With DFT (PBE), we obtain for PrIr2O6 (P-31m) a ΔH_f of -1.44 eV/atom.